With PET-OMat-S (machine-learned potential), we obtain for Ni₄PtGeSi₂ (Pmm2) (SL with (m, n) = (1, 1)) a bulk modulus B0 of 163 GPa.
With PBE, we obtain for SrCaH₄ (P4/mmm) (SL with (m, n) = (1, 1)) a bulk modulus B0 of 39 GPa.
With PET-OMAD-S (machine-learned potential), we obtain for Li₂InAs (P4/mmm) a bulk modulus B0 of 41 GPa.
With PET-OMAD-S (machine-learned potential), we obtain for TaNbTiCN₂ (P1) (SL with (m, n) = (2, 2)) a bulk modulus B0 of 251 GPa.
With PBEsol, we obtain for Th₂SiGeTe₂ (P4/mmm) (SL with (m, n) = (1, 1)) a bulk modulus B0 of 85 GPa.
Calculations on Cd₄TeSSe₂ (P3m1) (SL with (m, n) = (1, 1)) with Stillinger-Weber (force field) yield a bulk modulus B0 of 51 GPa.
With MACE-MPA-0 (machine-learned potential), we obtain for HfCrCN (P3m1) (remark: not the ground state) a bulk modulus B0 of 140 GPa.
Calculations on WSiGe (P4/mmm) (SL with (m, n) = (1, 1)) with PBEsol yield a bulk modulus B0 of 217 GPa.
With rigid-ion Morse (force field), we obtain for TiSnO₄ (Cmmm) (SL with (m, n) = (1, 1)) a bulk modulus B0 of 222 GPa.
With PET-MAD-S 1.6 (machine-learned potential), we obtain for PdAuCu2Sn4 (Pmm2) (2 + 2 superlattice) a bulk modulus B0 of 85 GPa.
Calculations on Fe₂Pt₃PdNi₂ (Pmm2) with SevenNet-0 (machine-learned potential) yield a bulk modulus B0 of 180 GPa.
With SevenNet-0 (machine-learned potential), we obtain for Au₂AlPbO₄ (P3̄m1) (SL with (m, n) = (1, 1)) a bulk modulus B0 of 138 GPa.
Calculations on zinc-blende GaAs (F-43m) with PET-MAD-S 1.6 (machine-learned potential) yield a bulk modulus B0 of 63 GPa. When it is measured, the bulk modulus is 78 GPa (single crystal, undoped, ultrasound).
Calculations on NbWRe2P4 (Pmm2) (1 + 1 superlattice) with PET-OMAD-S (machine-learned potential) yield a bulk modulus B0 of 223 GPa.
With PET-OMat-S (machine-learned potential), we obtain for CuAgPdSn (Pm) (SL with (m, n) = (1, 1)) a bulk modulus B0 of 107 GPa.
Calculations on ThNBr (P4/nmm) with PET-MAD-S 1.6 (machine-learned potential) yield a bulk modulus B0 of 53 GPa.